DFT results

- cubic Y2O3 in Ia-3, interstitial Ag: DD-RSH-CAM (remark: the guest may have taken a host atom's site; this charge state isn't settled) shortest Ag–O bond length, q = -2 2.27 Å
- quartz (silica) in No. 154, Ag at the Si position: r2SCAN shortest Ag–O bond length, q = +2 2.00 Å, Ag off-site displacement, q = +2 1.92 Å, shortest Ag–O bond length, q = 0 1.92 Å, Ag off-site displacement, q = 0 0.56 Å, shortest Ag–O bond length, q = -1 1.92 Å, Ag off-site displacement, q = -1 0.67 Å
- B-Ta2O5 in C2/c, Ag on Ta's site: r2SCAN shortest Ag–O bond length, q = +3 1.95 Å, Ag off-site displacement, q = +3 0.26 Å, shortest Ag–O bond length, q = -3 2.05 Å, Ag off-site displacement, q = -3 0.08 Å, shortest Ag–O bond length, q = -4 2.19 Å, Ag off-site displacement, q = -4 0.09 Å
- monoclinic hafnia in No. 14, interstitial Ag: DD-RSH-CAM shortest Ag–O bond length, q = +3 1.94 Å, shortest Ag–O bond length, q = +2 2.05 Å, shortest Ag–O bond length, q = +1 2.13 Å, shortest Ag–O bond length, q = -1 2.12 Å